1. tetragonal O16Rh3RuSr8 [No. 82]: r²SCAN Pugh's ratio B/G 2.28, longitudinal acoustic velocity 6.07 km s⁻¹, speed of sound (transverse waves) 3.19 km s⁻¹, average sound velocity 3.57 km s⁻¹, T_D 444 K, minimum phonon thermal conductivity 1.2 W/(m·K)
2. ScHf4Ti [C2]: r²SCAN scandium 3d density of states at the Fermi energy per eV per scandium atom 0.53, hafnium 5d density of states at the Fermi energy per eV per hafnium atom 0.51, titanium 3d density of states at the Fermi energy per eV per titanium atom 0.89